Task: estimate the transition-state theory on r2SCAN+rVV10 (no better than guessing on published processes) result for the initial uptake of bis(ethylcyclopentadienyl)ruthenium after the inhibitor aniline (100 Pa; a layer with a one-molecule gap in each cell wherever it stays) on Cu2O(100) with 5.6 bridging OH per nm² (a model of copper's native oxide) versus methylated amorphous SiO2 (a model of SiOCH), with 2.8 Si-CH3 and 1.4 OH per nm² (precursor at 10 Pa) (remark: this method missed its lab check on sticking probabilities; first steps on ideal surfaces, not a film's selectivity; one patch of a glass that a learned potential made; the slab may have a lower form; this approach missed its lab check on selectivity; uptake on SiOCH is rough; uptake on oxidised Cu is rough).
Answer: decades of uptake selectivity, oxidised Cu over SiOCH, at 250 °C 4.0 and decades of uptake selectivity, oxidised Cu over SiOCH, at 350 °C 3.2